monoclinic MnSbTe4 (C2/m, no. 12) / r2SCAN+rVV10 / Mn 3d electron count per atom (filled states) 5.5 / occupied Mn 3d band centre relative to E_F -3.31 eV / Sb 5s electron count per atom (filled states) 1.8 / occupied Sb 5s band centre relative to E_F -9.29 eV / Sb 5p electron count per atom (filled states) 2.9 / Te 5s electron count per atom (filled states) 1.9
monoclinic Rb2KUTe4 (P2/m, no. 10) / r2SCAN+rVV10 / Rb 4p electron count per atom (filled states) 6.0 / occupied Rb 4p band center relative to the valence band maximum -11.18 eV / K 3p electron count per atom (filled states) 6.0 / occupied K 3p band center relative to the valence band maximum -13.27 eV / U 6d electron count per atom (filled states) 2.6 / U 5f electron count per atom (filled states) 2.9
hexagonal CrPd5 (P-62m, no. 189) / r²SCAN / Cr 3d electron count per atom (filled states) 4.7 / occupied Cr 3d band centre relative to E_F -1.81 eV / Pd 4d electron count per atom (filled states) 9.3 / occupied Pd 4d band centre relative to E_F -2.66 eV
hexagonal Pt (P63/mmc, no. 194) / r²SCAN / Pt 5d electron count per atom (filled states) 8.9 / occupied Pt 5d band centre relative to E_F -3.40 eV
CoTi3Sn2(PO4)6 (P1) / r2SCAN+U / Co 3d electron count per atom (filled states) 7.2 / occupied Co 3d band center relative to the valence band maximum -2.15 eV / Ti 3d electron count per atom (filled states) 1.9 / occupied Ti 3d band center relative to the valence band maximum -4.79 eV / Sn 5s electron count per atom (filled states) 1.8 / occupied Sn 5s band center relative to the valence band maximum -3.49 eV
Ba3SrCo4O12 (Pmm2) / r2SCAN+U / Ba 5p electron count per atom (filled states) 5.9 / occupied Ba 5p band center relative to the valence band maximum -10.76 eV / Co 3d electron count per atom (filled states) 6.9 / occupied Co 3d band center relative to the valence band maximum -3.69 eV / O 2p electron count per atom (filled states) 5.0 / occupied O 2p band center relative to the valence band maximum -2.57 eV
orthorhombic La5PtSb2 (Pbam, no. 55) / r2SCAN+rVV10 / Sb 5s electron count per atom (filled states) 1.5 / occupied Sb 5s band centre relative to E_F -9.40 eV / Sb 5p electron count per atom (filled states) 3.7 / occupied Sb 5p band centre relative to E_F -2.67 eV
Rb2CdBr3Cl (Immm) / r2SCAN+rVV10 / Cl 3p electron count per atom (filled states) 5.7 / occupied Cl 3p band center relative to the valence band maximum -1.66 eV
triclinic CoTa3(PO4)6 (P1, no. 1) / r2SCAN+U / Co 3d electron count per atom (filled states) 6.7 / occupied Co 3d band center relative to the valence band maximum -4.60 eV / Ta 5d electron count per atom (filled states) 2.3 / occupied Ta 5d band center relative to the valence band maximum -4.78 eV / P 3p electron count per atom (filled states) 1.0 / occupied P 3p band center relative to the valence band maximum -5.25 eV
trigonal AgHgRhCl6 (P-31c, no. 163) / r²SCAN / Ag 4d electron count per atom (filled states) 9.9 / occupied Ag 4d band center relative to the valence band maximum -1.99 eV / Hg 5d electron count per atom (filled states) 10 / occupied Hg 5d band center relative to the valence band maximum -5.79 eV / Rh 4d electron count per atom (filled states) 7.6 / occupied Rh 4d band center relative to the valence band maximum -2.21 eV
tetragonal Sr4Nb3O10 (I4/mmm, no. 139) / r²SCAN / Nb 4d electron count per atom (filled states) 3.0 / occupied Nb 4d band centre relative to E_F -5.66 eV / O 2p electron count per atom (filled states) 5.1 / occupied O 2p band centre relative to E_F -6.05 eV
orthorhombic Rh3Be5 (Cmmm, no. 65) / r²SCAN / Rh 4d electron count per atom (filled states) 8.3 / occupied Rh 4d band centre relative to E_F -3.29 eV
tetragonal Ti3Co2Ga (P4/mmm, no. 123) / r²SCAN / Ga 4p electron count per atom (filled states) 2.5 / occupied Ga 4p band centre relative to E_F -3.27 eV
cubic Tb3Ni6Ga2 (Im-3m, no. 229) / r²SCAN / Ga 4p electron count per atom (filled states) 2.5 / occupied Ga 4p band centre relative to E_F -3.28 eV
Pb2MnAlO2(BO3)2 (P21/c) / r2SCAN+U / Pb 6s electron count per atom (filled states) 1.8 / occupied Pb 6s band center relative to the valence band maximum -6.40 eV / Pb 6p electron count per atom (filled states) 1.0 / occupied Pb 6p band center relative to the valence band maximum -3.75 eV / Mn 3d electron count per atom (filled states) 4.9 / occupied Mn 3d band center relative to the valence band maximum -3.80 eV
SrCu2GaAl (Imm2) / r²SCAN / Cu 3d electron count per atom (filled states) 9.8 / occupied Cu 3d band centre relative to E_F -3.07 eV / Ga 4s electron count per atom (filled states) 1.3 / occupied Ga 4s band centre relative to E_F -6.45 eV / Ga 4p electron count per atom (filled states) 2.8 / occupied Ga 4p band centre relative to E_F -2.51 eV